DFT results

According to DFT (PBEsol), a neutral Zn vacancy (site 6 of 8) in Zn2SeTe in P3m1 (48-atom cell, from the pure elements) has a formation energy of 1.78 eV. According to AM05, a neutral C interstitial (C(i)) in Al3C3Hf4Nb2 in C2/c, monoclinic (24-atom simulation cell, with respect to the elemental phases) (remark: doubtful: it includes the strain energy of another functional's geometry) has a formation energy of 1.17 eV. At the r2SCAN meta-GGA level, a neutral Hf vacancy (VHf) in Al3Hf2Ir in R-3m, rhombohedral (24-atom simulation cell, with respect to the elemental phases) shows a formation energy of 3.24 eV. At the SOGGA11 level, a neutral Ti vacancy (VTi) in Au2SnTi in P4/mmm, tetragonal (32-atom simulation cell, with respect to the elemental phases) (remark: doubtful: it includes the strain energy of another functional's geometry) shows a formation energy of 1.21 eV.